{"compound": "Mo3W2Ta2", "space_group": "C2/m, No. 12", "method": "PET-OMat-S (machine-learned potential)", "mean atomic volume [Å³/atom]": 16.5}
{"compound": "HfZrS4", "space_group": "I-4m2", "method": "PBEsol", "mean atomic volume [Å³/atom]": 22.7}
{"compound": "Hf3WO8", "space_group": "Pmmm", "system": "+3% biaxial strain in the (001) plane", "method": "PBEsol", "elastic strain energy [meV/atom]": 23.35, "average in-plane normal stress (+ tensile, − compressive) [GPa]": 11.38}
{"compound": "TiTa2C3", "space_group": "P-3m1, No. 164", "method": "PW91", "average DOS within approximately ±0.2 eV of the Fermi level [states/eV per atom]": 0.314}